revPBE+D3(BJ) run on InGa5Al2P8 (I-4) (remark: doubtful: it includes the strain energy of another functional's geometry) finished: excess enthalpy over a mechanical mixture of I-42m In3AlP4 and I-42m Ga3AlP4 = 7.018 meV atom⁻¹